Calculated properties

[BEEF-vdW on rev-vdW-DF2 geometries] adsorbate-free Co(0001) surface, ordered monolayer of the amine C6H7N (R-NH2 → RNH2*, R = phenyl), 4.76 molecules per nm², 2 per cell (remark: not checked against measurements; uncertain by about 0.2 μB): change in the ferromagnetic slab's spin moment on coating = -0.2 μB per molecule